tetragonal YCu2Sn2 in P4/nmm, no. 129, r2SCAN structure | r²SCAN + spin-orbit coupling | mean Fermi velocity v_F 7.31 ×10⁵ m/s
K3Au5Tl in Imma, r2SCAN structure, axes a < c < b | DFT-r2SCAN | mean Fermi velocity v_F 5.23 ×10⁵ m/s
orthorhombic BaPdAs2 in Cmcm, no. 63, r2SCAN structure, axes c < a < b | DFT-r2SCAN | mean Fermi velocity v_F 6.98 ×10⁵ m/s
monoclinic CoGe in C2/m, no. 12, r2SCAN structure, axes b < c < a | r²SCAN + spin-orbit coupling | mean Fermi velocity v_F 4.77 ×10⁵ m/s
cubic Sc3TlC in Pm-3m, no. 221, r2SCAN structure | DFT-r2SCAN (remark: its Fermi surface is small, so slight doping could change this greatly) | mean Fermi velocity v_F 2.16 ×10⁵ m/s
tetragonal Hf2Au in I4/mmm, no. 139, r2SCAN structure | LAK | mean Fermi velocity v_F 6.89 ×10⁵ m/s
rhombohedral Bi2Ge3Te6 in R3m, no. 160, r2SCAN structure | DFT-r2SCAN (remark: without dispersion, so weakly bound layers or chains may lie too far apart; its Fermi surface is small, so slight doping could change this greatly; it has a gap, or nearly one, in some functional, so may be no metal) | mean Fermi velocity v_F 2.59 ×10⁵ m/s
ThCr2Si2-type ScCo2Si2, r2SCAN structure | DFT-PBEsol | mean Fermi velocity v_F 4.39 ×10⁵ m/s
cubic ZrP in Fm-3m, no. 225, r2SCAN structure | r²SCAN + spin-orbit coupling | mean Fermi velocity v_F 8.66 ×10⁵ m/s
monoclinic LaPt2Ge2 in P2_1/c, no. 14, r2SCAN structure, axes b < c < a | r²SCAN + spin-orbit coupling | mean Fermi velocity v_F 4.67 ×10⁵ m/s
orthorhombic MgAlSi in Pnma, no. 62, r2SCAN structure, axes b < a < c | LAK | mean Fermi velocity v_F 9.99 ×10⁵ m/s
Pt2Si3 in P63/mmc, r2SCAN structure | DFT-PBEsol | mean Fermi velocity v_F 9.07 ×10⁵ m/s
orthorhombic Zr3As2 in Pnma, no. 62, r2SCAN structure, axes b < c < a | r²SCAN + spin-orbit coupling | mean Fermi velocity v_F 2.77 ×10⁵ m/s
trigonal LaGeI in P-3m1, no. 164, r2SCAN structure | DFT-r2SCAN (remark: without dispersion, so weakly bound layers or chains may lie too far apart) | mean Fermi velocity v_F 5.35 ×10⁵ m/s
tetragonal NaZnSb in P4/nmm, no. 129, r2SCAN structure | LAK (remark: its Fermi surface is small, so slight doping could change this greatly; it has a gap, or nearly one, in some functional, so may be no metal) | mean Fermi velocity v_F 4.36 ×10⁵ m/s
orthorhombic CuS2 in Pnnm, no. 58, r2SCAN structure, axes c < a < b | LAK | mean Fermi velocity v_F 5.97 ×10⁵ m/s
YRh2Si2 in I4/mmm, r2SCAN structure | LAK | mean Fermi velocity v_F 6.15 ×10⁵ m/s
fcc Pb, r2SCAN structure | DFT-HSE06 | mean Fermi velocity v_F 16.0 ×10⁵ m/s
cubic ScPt2In in Fm-3m, no. 225, r2SCAN structure | DFT-r2SCAN (remark: the lattice has imaginary phonons at 295 K in one or more functionals) | mean Fermi velocity v_F 8.18 ×10⁵ m/s
fcc Cs, r2SCAN structure | DFT-PBEsol | mean Fermi velocity v_F 5.79 ×10⁵ m/s
orthorhombic Sc3RhC4 in Immm, no. 71, r2SCAN structure, axes a < b < c | DFT-HSE06 (remark: the lattice has imaginary phonons at 295 K in one or more functionals) | mean Fermi velocity v_F 5.59 ×10⁵ m/s
cubic Ni2Zn3Si in Fd-3m, no. 227, r2SCAN structure | LAK | mean Fermi velocity v_F 6.22 ×10⁵ m/s
orthorhombic V3B4 in Immm, no. 71, r2SCAN structure, axes a < b < c | DFT-HSE06 | mean Fermi velocity v_F 5.79 ×10⁵ m/s
orthorhombic TaNi2TeSe in Pnma, no. 62, r2SCAN structure, axes b < a < c | DFT-PBEsol (remark: without dispersion, so weakly bound layers or chains may lie too far apart) | mean Fermi velocity v_F 3.24 ×10⁵ m/s